DFT results

otherwise hydrogen-covered silicon (110) face, band of the Si-H stretch of SiH bonded to three Si (2 modes per cell) at the reacting site after the step SiH3Cl(g) → SiH3* + Cl* (at two bonded surface atoms (bare Si and bare Si)), in-plane cell area of 1.3 nm²
functional: PBEsol
remark: not checked against measurements; the product may have lower forms
surface-normal component of the infrared intensity per cell: 10 km/mol